| Formula | Space group | Method | Result |
|---|---|---|---|
| tetragonal lanthanum oxyfluoride | - | r2SCAN | highest Γ-point phonon frequency without LO–TO splitting 490 cm⁻¹; dominant Raman peak position (120–400 cm⁻¹ window) 350 cm⁻¹; absolute Raman efficiency of the dominant line in the 120–400 cm⁻¹ window 98.1 10⁻⁹ per cm and steradian; differential Raman cross-section per unit volume summed over all non-LO lines between 120 and 400 cm⁻¹ 253.3 10⁻⁹ per cm and steradian; peak area of the strongest Raman mode in the 120–400 cm⁻¹ region normalized to the area of the entire spectrum 27 % |
| NaBa₂(HF₂)F₄ | No. 12 | r2SCAN | highest Γ-point phonon frequency without LO–TO splitting 1426 cm⁻¹ |